Computed values

amorphous mixed oxide of indium, gallium and zinc in the atomic proportions 2:3:1, Ga atom (bonded to 4 O; 3.27 Å from the defect) at an O vacancy (charge +2; the missing O was bonded to 2 In and 2 Ga; nearest metals Ga at 2.1 Å, In at 2.3 Å, Ga at 2.4 Å, In at 2.7 Å and Ga at 3.3 Å)
functional: HSE06 on r2SCAN geometries
remark: such values missed their lab check; a learned potential made the glass; the sign means little, as η is near 1
⁷¹Ga NMR quadrupolar coupling parameter C_Q: 18.7 MHz